Simulation summary

barium strontium gallium germanide (BaSrGa₂Ge₂) (P6₃/mmc, No. 194)
functional: r²SCAN
resistivity at 300 K (a): 130 μΩ cm
resistivity at 300 K (c): 140 μΩ cm

Ti₄C₃O (Cmmm, No. 65)
functional: r²SCAN
resistivity at 300 K (a): 19 μΩ cm
resistivity at 300 K (b): 15 μΩ cm
resistivity at 300 K (c): 15 μΩ cm

intermetallic BaCa₂Ag₂Sn₂ (R-3m, No. 166)
functional: PBEsol + SOC
resistivity at 300 K (a): 59 μΩ cm
resistivity at 300 K (c): 61 μΩ cm

intermetallic Ta₃MnRu₄ (Pmmm, No. 47)
functional: GGA-PBEsol
resistivity at 300 K (a): 37 μΩ cm
resistivity at 300 K (b): 43 μΩ cm
resistivity at 300 K (c): 200 μΩ cm

intermetallic Sc₂MgIr₄In (P4/mmm, No. 123)
functional: r²SCAN
resistivity at 300 K (a): 5.6 μΩ cm
resistivity at 300 K (c): 5.8 μΩ cm

intermetallic ZrPtGa (P-62c, No. 190)
functional: r²SCAN
resistivity at 300 K (a): 490 μΩ cm
resistivity at 300 K (c): 78 μΩ cm

Li3Al2 (R-3m)
functional: r²SCAN
resistivity at 300 K (a): 9.8 μΩ cm
resistivity at 300 K (c): 12 μΩ cm

intermetallic TiPt₈ (I4/mmm, No. 139)
functional: r²SCAN
resistivity at 300 K (a): 13 μΩ cm
resistivity at 300 K (c): 11 μΩ cm